First-principles data

rigid-ion Morse (force field) predicts that monoclinic MgZnGeO4 (C2/m, #12) has a volume of 11 Å³ per atom.

DFT (PBE) predicts that a neutral vacant W site (site 3 of 4) in triclinic WO3 (P-1, #2) (O-rich environment, 32 atoms per supercell) has a formation energy E_f of 3.0 eV.

r2SCAN+rVV10 predicts that the (11-20) surface of rhombohedral Hg4CdSeTe4 (R3m, #160) (6.8-Å-thick slab) has an electron affinity (EA) of 4.1 eV.

PET-MAD-S 1.6+D3(BJ) (machine-learned potential) predicts that the (10-10) surface of wurtzite LiBr (P63mc) (3.6 Å film) has a surface energy of 0.2 J m-2.

r2SCAN meta-GGA gives N substituting for O in Li2O (R-3m) (under +2% of biaxial strain in the (111) plane, 25% N) a total spin moment per cell of 1 μB and a largest local magnetic moment (spin contribution) of 0.552 μB.

r2SCAN meta-GGA gives a neutral vacant Na site in hexagonal NaSnP (P6_3mc, #186) (24 atoms/cell) an average outward movement of the atoms coordinating the defect site of 0.040 Å and a largest displacement magnitude among host-lattice atoms of 0.069 Å.

DFT (PBEsol) gives CoNi3Si2 (P21/m) a smallest interatomic separation of 2.275 Å.

DFT (PBE) gives hexagonal HfNbN2 (P-6m2, #187) an elastic-constant Debye temperature T_D of 567.9 K.

r2SCAN meta-GGA predicts that Ga substituting for Si in Ti2SiGe (C2/m) (1 in 7) has an electronic DOS in a window of about ±0.4 eV centered on the Fermi energy of 0.567 states/eV per atom.

PET-OMAD-S (machine-learned potential) gives the (11-20) surface of trigonal InGaPSb (P3m1, #156) (4.2-Å-thick slab) a surface energy of 0.3 J m-2.

DFT (PBE) predicts that tetragonal HfTi4N5 (I4/m, #87) has an electronic DOS in a window of about ±0.2 eV centered on the Fermi energy of 0.431 states/eV per atom.

DFT (PBEsol) gives rhombohedral MgInAlO4 (R3m, #160) a computed widest gap in the density of states around E_F of 2.568 eV and a computed E_gap (HOMO-LUMO) of 2.568 eV.

DFT (PBEsol) predicts that a Ru-on-Ir substitution in pyrite IrS2 (1-in-8 replacement) has a substitution energy E_sub of -0.8 eV.

DFT (PBE) gives the (001) surface of B20 RuGe (P2_13, #198) (4.8-Å-thick slab) a surface energy of 1.3 J m-2.

DFT (PBE) predicts that a neutral vacant S site in a sheet of Al2SeS (36 atoms/cell) has an electron affinity (EA) of 4.3 eV.

HSE06@PBE gives the (11-20) surface of alpha-GeTe (R3m) (8.3 Å film) an ionization energy of 4.8 eV.

DFT (PBEsol) gives the (001) surface of SnTe2 (Pa-3) (11.2 Å film) a surface energy of 0.2 J m-2.

r2SCAN meta-GGA gives a Se-on-S substitution in tetragonal V5S4 (I4/m, #87) (1-in-12 replacement) an electronic DOS in a window of about ±0.4 eV centered on the Fermi energy of 0.603 states/eV per atom.

DFT (PBEsol) predicts that a neutral Ag vacancy in AgH (P3m1) (36-atom cell, H-rich) has a formation energy E_f of 0.8 eV.

DFT (PBE) gives the (110) surface of cubic ZnO (F-43m, #216) (6.5-Å-thick slab) a surface energy of 0.9 J m-2.

DFT-LDA predicts that a sheet of rhombohedral ScSbSTe2 (R3m, #160) (2L) has a total density of states (TDOS) at E_F of 0.258 states/eV per atom.

DFT (PBEsol) predicts that rhombohedral Sb2MnFeO6 (R3, #146) (remark: not the ground state) has a largest local magnetic moment (spin contribution) of 3.474 μB.

DFT (PBEsol) predicts that cubic Th4AsP3 (Im-3m, #229) has a volume of 22 Å³ per atom.

r2SCAN meta-GGA gives the (001) surface of orthorhombic NbWTi2O8 (Immm, #71) (6.8-Å-thick slab) an electronic DOS in a window of about ±0.2 eV centered on the Fermi energy of 0.931 states/eV per atom.